## H3O⁺-assisted cleavage of the Si–N bond by HF in water for the Si(NH2)3-N(CH3)SiH3 cluster model of SiCN, reactants plus 3 explicit H2O, preformed etchant complex conc. 1 M, associative mechanism
PBE0-D3(BJ)/SMD//B3LYP-D4 results
remark: this method missed its lab check; in ωB97M-V/SMD it lies below a neighboring minimum, so is no barrier from that side
free energy of the H-transfer transition state TS4 relative to the isolated reactants at 25 °C: -121.8 kJ mol⁻¹

## the gas-phase reaction GaMe → Ga + Me
a collision-limit estimate on PBE0-D3(BJ) results
remark: not checked against measurements
log10 of an upper bound on the high-pressure rate constant in s⁻¹ at 200 °C: -12.3
log10 of an upper bound on the high-pressure rate constant in s⁻¹ at 300 °C: -7.4
log10 of an upper bound on the high-pressure rate constant in s⁻¹ at 400 °C: -3.9

## tetragonal (P42/nmc) ZrO2 with Yb on 18.8% of the cation sites and compensating vacancies on 4.69% of the O sites, stress-free, one quasi-random Zr26Yb6O61 cell
r²SCAN+rVV10 results
remark: nearer to cubic than to tetragonal
effective coordination number of Yb: 7.7
mean bond length of ytterbium atoms: 2.298 angstrom
effective coordination number of Zr: 6.8
mean bond length of zirconium atoms: 2.155 angstrom
effective coordination number of O: 3.6
mean bond length of oxygen atoms: 2.178 angstrom

## surface reaction MoN(CO)_ads → Mo(CO)_ads + N_ads on single-crystal Mo(110)
r²SCAN+rVV10//rev-vdW-DF2 results
remark: the same calculation in rev-vdW-DF2 missed its lab check
activation energy (E_a) relative to the adsorbed reactant state: 0.63 eV

## reaction Ni(Cp)* → Ni(cyclo[CCHCHCHCH])* + H* on Si-terminated NiSi2(111)
r²SCAN+rVV10//rev-vdW-DF2 results
remark: this method puts whole depositions too far uphill
reaction energy relative to isolated adsorbed species, without coadsorbate interactions: -0.03 eV

## amorphous Ga-Zn oxide (Ga:Zn = 1:2), O atom (neighbours Ga at 1.86 Å (which has 4 O), Zn at 1.99 Å (4 O), Zn at 2.08 Å (4 O), Zn at 2.15 Å (3 O); 3.47 Å from the defect) at an O vacancy (charge +1; the missing O was bonded to 4 Zn; nearest metals Zn at 1.8 Å, Zn at 2.4 Å, Zn at 2.5 Å, Zn at 2.5 Å and Ga at 3.2 Å)
LAK on r²SCAN geometries results
remark: not checked against measurements; a learned potential made the glass; this form is never the stable one in HSE06
isotropic ¹⁷O hyperfine constant a_iso: -62.8 MHz
smallest-magnitude ¹⁷O A-tensor principal component: -56.6 MHz
¹⁷O HFC tensor principal value of intermediate magnitude: -56.8 MHz
principal value of A(¹⁷O) with the largest magnitude: -75.2 MHz

## dissociative ionization of gas-phase AlH(NiPr2) by electron impact to give Al(NiPr2)⁺ + H + 2e⁻
PBE0-D3(BJ)//ωB97X-D3(BJ) results
remark: not checked against measurements
thermodynamic threshold (T = 0 K): 9.02 eV

## t-phase (P42/nmc) Hf0.5Zr0.5O2 with Y dopants on 6.25% of cation sites and both compensating (1.56%) and uncompensated (1.56%) vacancies on the O sublattice, stress-free, Hf15Zr15Y2O62 SQS supercell, one configuration
DFT (r2SCAN) results
remark: not checked against measurements; the tetragonal cell is distorted, and is tetragonal only on average
calculated electronic band gap (counting any defect levels): 1.45 eV

## the gas-phase dissociative ionization e⁻ + SiHFCl → SiHF + Cl⁺ + 2 e⁻
ωB97M-V//ωB97X-D3(BJ) results
remark: not checked against measurements
thermodynamic threshold (T = 0 K): 16.25 eV

## amorphous Si3N4 with 4.3 NH2 and 4.3 NH per nm², MoCl5 adsorbed on a full inhibitor layer of pinacolborane (bound by HBpin + H* → BC6H12O2* + H2; 1.7 per nm²), 1.16 nm² cell
transition-state theory on HSE06-D3(BJ)//r²SCAN+rVV10 results
remark: not checked against measurements; its electronic state is in doubt; one patch of a glass that a learned potential made; the slab has a lower form; with estimated vibrations
Arrhenius activation energy for molecular desorption (400 °C): 0.64 eV
log10 k_des (k_des in s⁻¹) for desorption of the intact molecule at 250 °C: 10.4
log10 k_des (k_des in s⁻¹) for desorption of the intact molecule at 400 °C: 11.8
log10 k_des (k_des in s⁻¹) for desorption of the intact molecule at 550 °C: 12.6

## reaction Pt(PF3)4(g) + SiH3CH3(g) → PtSi(s) + 4 PF3(g) + H2(g) + CH4(g)
ωB97M(2) with measured sublimation enthalpies and rev-vdW-DF2's formation energy of the solid results
remark: the same calculation in ωB97M-V missed its lab check
change in enthalpy on reaction, ΔH, at 298 K: 0.23 eV

## a-Al2O3 (7.2 OH/nm²), reaction C3H9OSi* + H2 → C3H10OSi + H* at a full inhibitor layer of (diethylamino)trimethylsilane (bound by SiMe3(NEt2) + H* → SiC3H9* + C4H11N; 2.7 per nm²), supercell area 1.11 nm², p_gas = 10 Pa
transition-state theory on HSE06-D3(BJ)//r²SCAN+rVV10 results
remark: r2SCAN+rVV10 missed its lab check on layers' densities and losses; one patch of a glass that a learned potential made; the slab has a lower form
log₁₀ of the net reaction rate per surface site (s⁻¹) at 150 °C, side reactions ignored: -19.1
log₁₀ of the net reaction rate per surface site (s⁻¹) at 250 °C, side reactions ignored: -14.0
log₁₀ of the net reaction rate per surface site (s⁻¹) at 350 °C, side reactions ignored: -10.7
log₁₀ of the net reaction rate per surface site (s⁻¹) at 450 °C, side reactions ignored: -8.7